Simulation summary

Li₂TeI₆, neutral point defect Li_Te in a sheet, supercell size: 63 atoms by r²SCAN => net spin moment of the cell 3 μB, largest spin moment on one atom 0.206 μB
RbScTl₂I₆ (space group R3), point defect Pb_Tl (site 1 of 2), 1/6 substitution by r²SCAN (remark: doubtful) => net spin moment of the cell 1 μB
ScIn₃Al₄N₈ (space group C2), point defect C_N (site 1 of 4), 1/16 substitution by r²SCAN => net spin moment of the cell 1 μB, largest spin moment on one atom 0.402 μB
perovskite KTaO₃, point defect Al_Ta, 1/8 substitution by DFT-LDA (remark: doubtful: the moment doesn't fit the electron count, so bands are partly filled on this k-mesh) => net spin moment of the cell 1.333 μB, largest spin moment on one atom 0.138 μB
rhombohedral SbI3 (space group R-3), Te substituting for I, 1 in 24 by rev-vdW-DF2 => net spin moment of the cell 0.998 μB, largest spin moment on one atom 0.323 μB
Ga₂PbBr₆ (space group R3), neutral point defect Pb_Ga (site 1 of 2), supercell size: 36 atoms by r2SCAN+D3(BJ) => net spin moment of the cell 1 μB, largest spin moment on one atom 0.341 μB
Cs₂NaCeCl₆ (space group Fm3̄m), point defect Rb_Cs, 1/8 substitution by r²SCAN => net spin moment of the cell 4 μB, largest spin moment on one atom 0.989 μB
Cd₃ZnTe₄ (space group Pm), neutral point defect V_Cd (site 1 of 3), supercell size: 32 atoms by r²SCAN (remark: doubtful: the moment doesn't fit the electron count, so bands are partly filled on this k-mesh) => net spin moment of the cell 0.912 μB, largest spin moment on one atom 0.145 μB
NaHgSe (space group C2/m), neutral Na-on-Hg antisite, 24-atom cell by TM => net spin moment of the cell 1 μB, largest spin moment on one atom 0.240 μB
Mn2Pt9Pd (space group P4/mmm), neutral Pd vacancy, 48-atom cell by GGA-PBEsol (remark: doubtful) => net spin moment of the cell 34.1 μB
Cs₃Rb₂CuSb₂ (space group R3̄m), neutral point defect V_Sb, supercell size: 32 atoms by HLE16 => net spin moment of the cell 0.999 μB, largest spin moment on one atom 0.024 μB
In₆AlAs₂Sb₅ (space group Cm), neutral point defect V_In (site 3 of 6), supercell size: 42 atoms by DFT-LDA (remark: doubtful) => net spin moment of the cell 0.296 μB, largest spin moment on one atom 0.050 μB
KBa₂TlI₆ (space group R3), point defect Cs_Ba (site 1 of 2), 1/8 substitution by WC => net spin moment of the cell 1 μB, largest spin moment on one atom 0.194 μB
Zn₂SiO₅ (space group Cm), point defect Cu_Zn, 1/8 substitution by SOGGA => net spin moment of the cell 1 μB, largest spin moment on one atom 0.528 μB
In₅Al₃P₇As (space group R3m), neutral point defect V_In (site 2 of 5), supercell size: 64 atoms by r2SCAN+D3(BJ)-ATM (remark: doubtful: the moment doesn't fit the electron count, so bands are partly filled on this k-mesh) => net spin moment of the cell 1.16 μB, largest spin moment on one atom 0.471 μB
KV₃O₈ (space group P2₁/m), point defect Ba_K, 1/4 substitution by r2SCAN+D3(BJ) => net spin moment of the cell 1 μB, largest spin moment on one atom 0.533 μB
La₂Y₃LuO₉ (space group P3m1), neutral point defect V_La (site 1 of 2), supercell size: 45 atoms by GGA-PBEsol => net spin moment of the cell 3 μB, largest spin moment on one atom 0.420 μB
MnPd₁₄Ga (space group P4/mmm), point defect Zn_Pd (site 2 of 5), 1/28 substitution by HISS (remark: doubtful) => net spin moment of the cell 15.87 μB
Rb₂As₃ (space group Fmmm), neutral point defect V_As (site 2 of 2), supercell size: 30 atoms by r²SCAN => net spin moment of the cell 1 μB, largest spin moment on one atom 0.156 μB
ramsdellite TiO2 (space group Pnma), As substituting for O (site 1 of 2), 1 in 16 by r2SCAN+D3(BJ)-ATM => net spin moment of the cell 1 μB, largest spin moment on one atom 0.392 μB
Sb₄Te₃ (space group R3̄m), vanadium replacing antimony (6-fold site), 1/16 substitution by r²SCAN (remark: doubtful: the moment doesn't fit the electron count, so bands are partly filled on this k-mesh) => net spin moment of the cell 2.663 μB, largest spin moment on one atom 2.495 μB
α-AgGaO₂, point defect Se_Ag, 1/7 substitution by r²SCAN => net spin moment of the cell 0.996 μB, largest spin moment on one atom 0.195 μB
rutile PbO₂, point defect Mg_Pb, doped with 25% magnesium by BEEF-vdW => net spin moment of the cell 2 μB, largest spin moment on one atom 0.302 μB
CdFe₂O₄ (space group I4₁/amd), neutral point defect Fᵢ, supercell size: 28 atoms by MS-B86bl => net spin moment of the cell 1 μB, largest spin moment on one atom 4.029 μB